Calculated properties

With r2SCAN+rVV10 with HSE06 band edges, we obtain for P41212 TeO2(101) on P42/mnm MgSb2O6(100) a valence offset (film less substrate) of 1.78 eV and a conduction offset (film less substrate) of 2.63 eV. Calculations on P42/mnm SnO2(100) on P63/mmc MoTe2(0001) with r2SCAN+rVV10 with HSE06 band edges yield a valence offset (film less substrate) of -3.33 eV and a conduction offset (film less substrate) of -1.69 eV. With r2SCAN+rVV10 with HSE06 band edges, we obtain for the SiO2(001) (P41212)/spinel MgIn2S4(100) heterojunction a valence offset (film less substrate) of -2.07 eV and a conduction offset (film less substrate) of 2.76 eV. With r2SCAN+rVV10 with HSE06 band edges, we obtain for the tetragonal InGaP2(112) [zincblende (110)]/trigonal Si3N4(10-10) heterojunction a valence offset (film less substrate) of 1.63 eV and a conduction offset (film less substrate) of -2.73 eV.